Calculated properties

When Sc2(SeO3)3 in P63/m is calculated with derived from HSE06, and from the study of self-trapping (r²SCAN, with the carrier's self-interaction removed), with any spin-orbit correction, the computed conduction band minimum relative to the small hole polaron level, with any spin-orbit correction to Eg is 3.57 eV.

When a (01-11) slab of hexagonal gadolinium oxysulfide is calculated with r²SCAN+rVV10, the surface energy γ is 0.95 J/m^2.

When Sr2PH in P2_1/c is calculated with HSE06, the computed bandgap is 2.30 eV.

When a (010) slab of BaMn2O3 in Immm (slab: large) is calculated with r2SCAN, the energy of hydrogen adsorption with the regularized-restored SCAN (r²SCAN) functional is 0.55 eV.

We ran r2SCAN on Hf8C3N4 in C2/m and found that its formation enthalpy is -1.53 eV/atom.

When Cu2CdSiSeS3 in Cm is calculated with r²SCAN+rVV10, the shear modulus is 29 GPa and the elastic modulus (E) is 78 GPa.

In experiments on NiSi (B31 (MnP type), Pnma), the density is 5.86 g/cm³. When B20 nickel monosilicide in P2_13 is calculated with r2SCAN, the mass density is 6.48 g cm⁻³, the energy relative to competing phases is 108 meV atom⁻¹, the cohesion energy is 5.03 eV/atom and the total density of states (TDOS) at EF is 0.30 per eV per atom.

We ran r²SCAN+rVV10 on Nd4O4S3 in Amm2 and found that its formation enthalpy is -3.12 eV/atom.